{"formula": "WTaSi4C6", "sg": "P3m1", "xc": "r²SCAN", "volume [Å³/atom]": 11.4}
{"formula": "SnLu2O", "sg": "P4/nmm, No. 129", "case": "+3% uniaxial strain along [110]", "xc": "GGA-PBEsol", "volume [Å³/atom]": 20.5}
{"formula": "silicon monotelluride", "sg": "Cmc21, No. 36", "case": "started as Cmc21", "xc": "rev-vdW-DF2", "volume [Å³/atom]": 28.2}
{"formula": "Co6Nb7", "sg": "R-3m, No. 166", "case": "+1% uniaxial strain along [1-100]", "xc": "r²SCAN", "volume [Å³/atom]": 14.1}